HISS+SOC gives Na2HgSiS4 (I-42m, no. 121) a volume per atom of 24.0 Å³/atom.

r2SCAN meta-GGA predicts that YScCuIn (F-43m) has a volume per atom of 22.0 Å³/atom.